Simulation summary

Compound; System; Theory; Remark; Sole stable charge state within the GaN band gap [e]
•N≡Ga3 dangling bond with an added H, near the interface of Si3N4 on polar-face GaN; 1.0 Å deep in GaN, interface 2, N-face (000-1) GaN/Si3N4; r²SCAN; "one site in one model; shallow levels aren't counted; a lower structure may be missing; a form with H as a separate proton is probably lower"; 0.00